A Zn atom (neighbours O at 1.89, 1.90, 2.03 and 2.04 Å; nearest metal In at 2.87 Å; 7.02 Å from the defect) at an O vacancy holding one H (charge 0; as H on metal; the missing O was bonded to 1 In, 1 Ga and 1 Zn; nearest metals In at 2.1 Å, Zn at 2.1 Å, Ga at 3.0 Å, Ga at 3.5 Å and Zn at 3.7 Å) in low-density a-InGaZnO₄ (ρ = 4.75 g/cm³) was studied in r2SCAN (remark: not checked against measurements; a learned potential made the glass; the isotropic part lacks core polarization; this form is never the stable one in HSE06), where its isotropic ⁶⁷Zn hyperfine coupling equals 3.9 MHz, its principal ⁶⁷Zn hyperfine value (smallest in size) equals 2.4 MHz, its principal ⁶⁷Zn hyperfine value (middle in size) equals 3.4 MHz and its principal ⁶⁷Zn hyperfine value (largest in size) equals 5.9 MHz. A Zn atom (neighbours O at 1.86 and 1.94 Å; H at 1.65 Å; nearest metal Ga at 2.68 Å; 1.58 Å from the defect) at an O vacancy holding one H (charge 0; as H on metal; the missing O was bonded to 1 Ga and 3 Zn; nearest metals Zn at 1.6 Å, Ga at 1.9 Å, Zn at 2.3 Å, Zn at 2.3 Å and Ga at 3.2 Å) in amorphous Ga-Zn mixed oxide with a molar Ga-to-Zn ratio of 1:5 was studied in HSE06 on r2SCAN geometries (remark: not checked against measurements; a learned potential made the glass; it may ionize in a larger cell; the isotropic part lacks core polarization; this form is never the stable one in HSE06), where its isotropic ⁶⁷Zn hyperfine coupling equals -35.5 MHz, its principal ⁶⁷Zn hyperfine value (smallest in size) equals -28.2 MHz, its principal ⁶⁷Zn hyperfine value (middle in size) equals -34.5 MHz and its principal ⁶⁷Zn hyperfine value (largest in size) equals -43.8 MHz. Within HSE06 on r2SCAN geometries, a Zn atom (neighbours O at 1.92, 2.09 and 2.27 Å; nearest metal Zn at 2.65 Å; 3.43 Å from the defect) with the most spin in its sphere at an O vacancy holding one H (charge 0; as H on metal; the missing O was bonded to 2 Ga and 1 Zn; nearest metals Ga at 1.9 Å, Ga at 2.0 Å, Zn at 3.4 Å, Ga at 3.7 Å and Ga at 3.7 Å) in amorphous Ga-Zn mixed oxide with a molar Ga-to-Zn ratio of 1:1 (remark: not checked against measurements; a learned potential made the glass; the isotropic part lacks core polarization; this form is never the stable one in HSE06) is found to have an isotropic ⁶⁷Zn hyperfine coupling of 741 MHz, a principal ⁶⁷Zn hyperfine value (smallest in size) of 729 MHz, a principal ⁶⁷Zn hyperfine value (middle in size) of 730 MHz and a principal ⁶⁷Zn hyperfine value (largest in size) of 764 MHz. A Zn atom (neighbours O at 1.93 and 1.93 Å; H at 1.66 Å; nearest metal Zn at 2.58 Å; 1.64 Å from the defect) at an O vacancy holding one H (charge 0; as H on metal; the missing O was bonded to 1 In and 3 Zn; nearest metals Zn at 1.6 Å, In at 2.1 Å, Zn at 2.1 Å, Zn at 2.1 Å and Zn at 3.1 Å) in amorphous In-Zn mixed oxide with a molar In-to-Zn ratio of 1:3 was studied in HSE06 on r2SCAN geometries (remark: not checked against measurements; a learned potential made the glass; it may ionize in a larger cell; the isotropic part lacks core polarization; this form is never the stable one in HSE06), where its isotropic ⁶⁷Zn hyperfine coupling equals 112 MHz, its principal ⁶⁷Zn hyperfine value (smallest in size) equals 102 MHz, its principal ⁶⁷Zn hyperfine value (middle in size) equals 105 MHz and its principal ⁶⁷Zn hyperfine value (largest in size) equals 129 MHz. A Zn atom (neighbours O at 1.87, 1.95, 1.97 and 2.04 Å; nearest metal Ga at 2.95 Å; 4.42 Å from the defect) at an O vacancy holding one H (charge 0; as H on metal; the missing O was bonded to 3 Ga; nearest metals Ga at 1.7 Å, Ga at 2.0 Å, Ga at 2.0 Å, Zn at 3.5 Å and Ga at 3.5 Å) in amorphous Ga-Zn mixed oxide with a molar Ga-to-Zn ratio of 2:1 was studied in r2SCAN (remark: not checked against measurements; a learned potential made the glass; the isotropic part lacks core polarization; this form is never the stable one in HSE06), where its isotropic ⁶⁷Zn hyperfine coupling equals 19.1 MHz, its principal ⁶⁷Zn hyperfine value (smallest in size) equals 18.1 MHz, its principal ⁶⁷Zn hyperfine value (middle in size) equals 18.6 MHz and its principal ⁶⁷Zn hyperfine value (largest in size) equals 20.7 MHz. A Zn atom (neighbours O at 1.88, 1.93 and 2.00 Å; nearest metal Zn at 2.63 Å; 1.56 Å from the defect) at an O vacancy with one H 4.0 Å away (charge 0; as H on metal; the missing O was bonded to 1 Ga and 3 Zn; the metals nearest to the vacant site are Zn at 1.6 Å, Zn at 1.7 Å, Zn at 1.8 Å, Zn at 3.5 Å and Zn at 3.5 Å) in amorphous In-Ga-Zn-O (In:Ga:Zn = 1:3:6) was studied in HSE06 on r2SCAN geometries (remark: not checked against measurements; a learned potential made the glass; the isotropic part lacks core polarization; this form is never the stable one in HSE06), where its isotropic ⁶⁷Zn hyperfine coupling equals 65.2 MHz, its principal ⁶⁷Zn hyperfine value (smallest in size) equals 52.6 MHz, its principal ⁶⁷Zn hyperfine value (middle in size) equals 60.6 MHz and its principal ⁶⁷Zn hyperfine value (largest in size) equals 82.3 MHz. Within HSE06 on r2SCAN geometries, a Zn atom (neighbours O at 1.92, 1.95, 1.99 and 2.12 Å; nearest metal Ga at 2.87 Å; 2.28 Å from the defect) at an O vacancy with one H 2.2 Å away (charge 0; as H on metal; the missing O was bonded to 4 Zn; the metals nearest to the vacant site are Zn at 1.5 Å, Zn at 2.3 Å, Zn at 2.9 Å, Zn at 3.1 Å and Zn at 3.2 Å) in amorphous In-Ga-Zn oxide (In:Ga:Zn = 1:1:4) (remark: not checked against measurements; a learned potential made the glass; it may ionize in a larger cell; the isotropic part lacks core polarization; this form is never the stable one in HSE06) is found to have an isotropic ⁶⁷Zn hyperfine coupling of 17.8 MHz, a principal ⁶⁷Zn hyperfine value (smallest in size) of 15.7 MHz, a principal ⁶⁷Zn hyperfine value (middle in size) of 16.2 MHz and a principal ⁶⁷Zn hyperfine value (largest in size) of 21.5 MHz. Within r2SCAN, a Zn atom (neighbours O at 1.92, 1.98 and 2.03 Å; nearest metal Ga at 2.62 Å; 2.28 Å from the defect) at an O vacancy holding one H (charge 0; as H on metal; the missing O was bonded to 1 In, 1 Ga and 1 Zn; nearest metals Zn at 2.3 Å, Ga at 2.4 Å, In at 2.6 Å, Ga at 2.9 Å and Zn at 3.1 Å) in amorphous In-Ga-Zn oxide (In:Ga:Zn = 1:4:1) (remark: not checked against measurements; a learned potential made the glass; the isotropic part lacks core polarization; this form is never the stable one in HSE06) is found to have an isotropic ⁶⁷Zn hyperfine coupling of 204 MHz, a principal ⁶⁷Zn hyperfine value (smallest in size) of 194 MHz, a principal ⁶⁷Zn hyperfine value (middle in size) of 197 MHz and a principal ⁶⁷Zn hyperfine value (largest in size) of 223 MHz.